Computed values

[r2SCAN with HSE06 band edges] tetragonal perovskite barium titanate, Cu interstitial (Cuᵢ) (remark: the perfect host is probably unstable at 0 K; a further charge may be stable; a lower state may be missing): maximum stable charge state, q_max = 3 e, lowest stable defect charge state = 0.00 e
[DD-RSH-CAM] c-boron phosphide, Cl-for-P substitution (ClP) (remark: a further charge may be stable): maximum stable charge state, q_max = 2 e, lowest stable defect charge state = 0.00 e
[HSE06] α-molybdenum ditelluride, P interstitial (Pᵢ) (remark: a lower state may be missing; this method missed its lab check): maximum stable charge state, q_max = 1 e, lowest stable defect charge state = 0.00 e
[HSE06] zinc-blende GaAs (F-43m), Mo on Ga's site: maximum stable charge state, q_max = 1 e, lowest stable defect charge state = -1 e
[HSE06] 3R-molybdenum disulfide, As-for-S substitution (AsS), on the 3a site with 3 Mo neighbours at a mean 2.40 Å (remark: not checked against measurements): maximum stable charge state, q_max = 0.00 e, lowest stable defect charge state = -1 e
[HSE06] tetragonal PbTiO3 (P4mm), P on Ti's site (remark: this method missed its lab check): maximum stable charge state, q_max = 1 e, lowest stable defect charge state = -1 e
[DD-RSH-CAM] 4H-silicon carbide, Y-for-C substitution (YC), on the 2a site with 4 Si neighbours at a mean 1.89 Å (remark: a further charge may be stable; a charge may not be stable; this method missed its lab check): maximum stable charge state, q_max = 5 e
[HSE06] 1T-hafnium disulfide (P3̄m1), In-for-Hf substitution (InHf) (remark: a further charge may be stable; not checked against measurements): maximum stable charge state, q_max = 0.00 e, lowest stable defect charge state = -1 e